compound & space group & system & method & remark & substitution energy [eV] \\
\hline
Al$_2$SrTe$_4$ & Cccm & silicon atom occupying an aluminum lattice site (SiAl), substitution level 1/8 & r²SCAN+D3(BJ)-ATM & doubtful: it includes the strain energy of another functional's geometry & 2.12 \\
NbLa$_3$O$_7$ & Cmcm & bismuth atom occupying a niobium lattice site (BiNb), substitution level 1/4 & r²SCAN+D3(BJ) & doubtful: it includes the strain energy of another functional's geometry & 7.16 \\
Al$_4$PtCo$_2$Ru & C2/m & zinc atom occupying a cobalt lattice site (ZnCo), substitution level 1/8 & DFT-PBEsol & - & 1.32 \\
Zr$_2$ScP & Cmcm & antimony atom occupying a phosphorus lattice site (SbP), substitution level 1/6 & DFT (r2SCAN) & - & 1.71 \\
ordered ZnCl$_{1.5}$Br$_{0.5}$ & Pmm2 & cadmium atom occupying a zinc lattice site (CdZn) (next to 2 Br and 2 Cl), substitution level 1/8 & HSE06+D3(BJ) & doubtful: it includes the strain energy of another functional's geometry & 0.34 \\
AuHf$_4$C$_2$S & P$\bar{6}$m2 & boron atom occupying a carbon lattice site (BC), substitution level 1/8 & DFT (r2SCAN) & - & 0.78 \\
BaAu3Ga2 & P6/mmm & Hg substituting for Au, 1 in 18 & hybrid DFT (HSE06) & - & 0.45 \\
Ba2MgPtO6 & Fm-3m & Sn substituting for Mg, 1 in 4 & mBEEF & doubtful: it includes the strain energy of another functional's geometry & 1.06 \\
W$_5$V$_5$Ti$_2$ & P3m1 & manganese atom occupying a vanadium lattice site (Mn$_{\mathrm{V}}$) (next to 2 Ti, 3 V and 9 W), substitution level 1/15 & DFT (r2SCAN) & - & 0.25 \\
ordered In$_{0.5}$Al$_{0.5}$B$_2$N$_3$ & P3m1 & zinc atom occupying an aluminum lattice site (ZnAl), substitution level 1/4 & PET-OMat-S (machine-learned potential) & - & 3.44 \\
Ga$_3$N$_2$P & Imm2 & silicon atom occupying a phosphorus lattice site (SiP), substitution level 1/5 & DFT (r2SCAN) & - & 2.42 \\
TaMoN & P4/nmm & Sn substituting for Ta, 1 in 8 & DFT (r2SCAN) & - & 4.66 \\
InPd$_9$Mg$_2$ & P4/mmm & aluminum atom occupying an indium lattice site (AlIn), substitution level 1/4 & DFT-PBEsol & - & -0.69 \\
CdPb$_2$SeTe$_2$ & P$\bar{3}$m1 & antimony atom occupying a tellurium lattice site (SbTe), substitution level 1/8 & SevenNet-0 (machine-learned potential) & - & 0.81 \\
Cu$_2$C$_3$S$_3$ & P$\bar{1}$ & germanium atom occupying a carbon lattice site (GeC) (site 3 of 3), substitution level 1/12 & DFT (r2SCAN) & - & 2.34 \\
tetragonal TiSrO$_3$ & I4/mcm & selenium atom occupying a titanium lattice site (SeTi), substitution level 1/8 & DFT-PBEsol & - & 8.39 \\
CoTaSi & Pnma & hafnium atom occupying a tantalum lattice site (HfTa), substitution level 1/8 & r²SCAN+SOC & doubtful: it includes the strain energy of another functional's geometry & -0.33 \\
Al$_7$P$_5$As$_2$ & Cm & cadmium atom occupying an aluminum lattice site (CdAl) (site 6 of 7), substitution level 1/21 & DFT (r2SCAN) & - & 2.13 \\
ZnCo$_2$Y$_6$ & Immm & manganese atom occupying a cobalt lattice site (MnCo) (9-fold site), substitution level 1/8 & DFT (r2SCAN) & doubtful: the cells may be in different spin or electronic states, so their differences needn't come from the stated change & -0.12 \\
T-NbYO$_4$ & - & manganese atom occupying a niobium lattice site (MnNb), substitution level 1/10 & BLYP & doubtful: it includes the strain energy of another functional's geometry & 4.83 \\
MgB$_4$ & Pnma & cadmium atom occupying a boron lattice site (CdB) (4-fold site), substitution level 1/32 & DFT (LDA) & doubtful: it includes the strain energy of another functional's geometry & 5.37 \\
CuBaAs & P2$_1$3 & lanthanum atom occupying a barium lattice site (LaBa), substitution level 1/16 & DFT (LDA) & doubtful: it includes the strain energy of another functional's geometry & 0.38 \\
C15 V$_2$Ta & - & lead atom occupying a tantalum lattice site (Pb$_{\mathrm{Ta}}$), substitution level 1/8 & N12 & - & 1.64 \\
GaTi$_8$C$_4$ & C2/m & scandium atom occupying a titanium lattice site (ScTi) (site 2 of 2), substitution level 1/16 & r²SCAN+rVV10 & - & 0.28 \\